Simulation summary

Within r2SCAN+U, CsF9V3 (space group P6/mmm) is found to have a R at λ = 450 nm of 4 %, a R at λ = 550 nm of 4 %, a R at λ = 633 nm of 3 % and a R at λ = 650 nm of 3 %.

Within r²SCAN, InPt4Sc3 (space group R-3m) is found to have a mean atomic volume of 17.7 Å³/atom.

Heusler MnPd2Sb was studied in r²SCAN, where its enthalpy of formation equals -0.45 eV/atom.

Ag2PdSc3 (space group P4/mmm) was studied in r²SCAN, where its mean Bader basin volume V_Bader of Sc equals 11.7 Å3, its mean Bader basin volume V_Bader of Pd equals 26.2 Å3 and its mean Bader basin volume V_Bader of Ag equals 27.0 Å3.

Within r²SCAN, CoHfZn2 (space group Pmmn) is found to have a ρλ figure of merit along the worst transport axis of 39.7 ×10⁻¹⁶ Ω m².

CsH2S2Tl (space group I4/m) was studied in r2SCAN+rVV10, where its number of electrons in occupied 5p states per Cs atom equals 5.9, its occupied Cs 5p band center relative to the valence band maximum equals -7.59 eV, its number of electrons in occupied 6s states per Tl atom equals 1.9, its occupied Tl 6s band center relative to the valence band maximum equals -4.14 eV, its number of electrons in occupied 6p states per Tl atom equals 1.0 and its number of electrons in occupied 1s states per H atom equals 0.5.

LaPS4 (space group P21/m) was studied in r2SCAN + spin-orbit coupling, where its spin splitting ΔEVB equals 0.00 meV, its VB spin-splitting coefficient α equals 0.00 eV Å, its conduction band spin-splitting energy equals 0.00 meV and its linear spin-splitting coefficient of the conduction band equals 0.00 eV Å.

Au2Ba5N2 (space group C2/m) was studied in r2SCAN+rVV10, where its ρλ figure of merit along the worst transport axis equals 87.2 ×10⁻¹⁶ Ω m².